First-principles data

The Mn–Li complex (Mn_Ga–Li_Ga) in GaN (charge state +1, total spin 1/2, point group approx. Cs) was studied in PBEsol on HSE06 geometries (remark: the ground state is unsure; may not be the lowest state of this charge; may be spin-contaminated), where its spin population summed over all Ga atoms equals 0.12 electrons, its spin population summed over all Li atoms equals -0.01 electrons, its spin population summed over all Mn atoms equals 1.74 electrons and its spin population summed over all N atoms equals -0.84 electrons.